First-principles data

Rb6PdGe4Cl24 in Cm | the Bethe-Salpeter equation (on r2SCAN's bands) | binding energy of the lowest singlet exciton by the Bethe-Salpeter equation 2.153 eV | height of the lowest singlet exciton above the lowest triplet 552.2 meV | separation of the lowest singlet from the first that isn't dark 1970 meV
Zn$_2$SiO$_4$-III in Pnma | Boltzmann equation in r2SCAN | share of the lattice thermal conductivity that is tunnelling between modes at 300 K by the Boltzmann equation in r2SCAN 1.93 % | ratio of the best direction's lattice thermal conductivity to the worst's at 300 K by the Boltzmann equation in r2SCAN 1.43 | lattice thermal conductivity in its worst direction at 300 K by the Boltzmann equation in r2SCAN 8.90 W/(m K) | mean width of the phonons, as a share of their frequency, at 300 K by the Boltzmann equation in r2SCAN 1.25 % | mean lattice thermal conductivity in r2SCAN at 300 K 11.4 W/(m K)
monoclinic Ca$_2$AlGeO$_6$ in P2$_1$/c | r2SCAN+rVV10 (remark: the magnetic order is undecided) | largest atomic moment 0.16 μB | magnetisation 0.11 T | size of the spin polarisation at Fermi level 80 % | lead of parallel spins over the best other order 2.6 meV per magnetic atom
K7NaSn2Ge6 in Pa-3 | r²SCAN | density 2.87 g/cm³ | energy above competing phases 27 meV/atom | cohesive energy 2.58 eV/atom
orthorhombic ZnSnO$_2$ in Pca2$_1$ | r2SCAN+rVV10 | density 5.71 g/cm³ | energy above competing phases 35 meV/atom | cohesive energy 4.24 eV/atom
CuZnGePN4 in I-4, temperature: 300, grain: 20 | Boltzmann equation in r2SCAN | mean lattice thermal conductivity at 300 K by the Boltzmann equation in r2SCAN 13.45 W/(m K) | lattice thermal conductivity in its worst direction at 300 K by the Boltzmann equation in r2SCAN 11.89 W/(m K) | ratio of the best direction's lattice thermal conductivity to the worst's at 300 K by the Boltzmann equation in r2SCAN 1.39 | mean width of the phonons, as a share of their frequency, at 300 K by the Boltzmann equation in r2SCAN 1.35 % | share of the lattice thermal conductivity that is tunnelling between modes at 300 K by the Boltzmann equation in r2SCAN 0.94 % | mean lattice thermal conductivity in r2SCAN at 300 K in grains of 20 nm 3.1 W/(m K)
trigonal CaZr$_2$N$_3$ in P$\bar{3}$m1 | GGA-PBEsol | net moment 0.00 μB per atom
tetragonal PdAl$_2$O$_4$ in I$\bar{4}$2d | a learned potential, quasi-harmonic to first order, on a structure that the potential relaxed and DFT didn't | mean linear thermal expansion at 300 K by a learned potential 1.9 10⁻⁶/K | mean linear thermal expansion from 300 to 1000 K by a learned potential 3.5 10⁻⁶/K | mean Grüneisen parameter at 300 K by a learned potential 0.36 | thermal pressure coefficient at 300 K by a learned potential 0.76 MPa/K | thermal expansion along a at 300 K by a learned potential 2.4 10⁻⁶/K | thermal expansion along b at 300 K by a learned potential 2.4 10⁻⁶/K
monoclinic SrNd$_2$Te$_4$ in P2/m, (001) face | r2SCAN+rVV10 | surface energy 0.50 J/m²
orthorhombic InGeSiP in Pmn2$_1$, start: r²SCAN | G0W0 from r2SCAN | least direct gap by G0W0 from r2SCAN 1.48 eV | excess of the least direct gap over the band gap by G0W0 from r2SCAN 0.00 eV
YAsS in Pnma | r²SCAN | energy of formation -1.70 eV per atom
BaGeF6 in R-3m | HSE06 with spin-orbit coupling where it matters, over all directions | mean electron mass 0.59 electron masses
BaNd2CuO5 in Pnma | r2SCAN+U | bulk modulus 121 GPa
hexagonal MoPo$_2$ in P6$_3$/mmc | r2SCAN+D4 | net moment 0.00 μB per atom
ilmenite-type ZnTiO$_3$ | HSE | theoretical band gap 4.77 eV [measured: band gap 3.1 eV]
TlNbO2F2 in Pc | DD-RSH-CAM with spin-orbit coupling | theoretical band gap 5.09 eV
rhombohedral ordered Ge$_{0.5}$Si$_{0.5}$Te in R3m | r2SCAN+rVV10 | volume 26.0 Å³ per atom
triclinic In$_3$Ga$_3$TeSe$_5$Cl$_6$ in P1 | HSE | theoretical band gap 3.29 eV
Ga4OSe4 in P2/m | r²SCAN | energy of formation -0.90 eV per atom
cubic perovskite BaMoO$_3$ | r²SCAN | ratio of the second-greatest to the greatest of the three principal plasma energies 0.37 | share of sunlight that a flat surface absorbs 51 % | transmittance of daylight through a film 10 nm thick 75 % | plasmonic quality −ε1/ε2 at 633 nm 1.05 | reflectance at 633 nm 61 % | mean ε2 of the transitions between bands from 800 to 2500 nm 5.7
cubic Ra$_2$PbTiO$_6$ in Fm$\bar{3}$m | r²SCAN | energy of formation -2.57 eV per atom
Nb2V4O9 in P-3c1 | r2SCAN+U | theoretical Kane energy of the transition across the least direct gap 0.00 eV | theoretical height of the onset of absorption above the band gap 0.09 eV | birefringence at 589 nm 0.099 | refractive index at 589 nm 1.68
RbCrVO3F3 in No. 11 | r2SCAN+U (remark: the magnetic order is undecided) | largest atomic moment 2.37 μB | magnetisation 0.28 T | lead of parallel spins over the best other order 0.0 meV per magnetic atom
tetragonal ordered Hf$_2$Ni$_2$GaSb$_{0.5}$As$_{0.5}$ in I$\bar{4}$2m | r²SCAN | energy of formation -0.74 eV per atom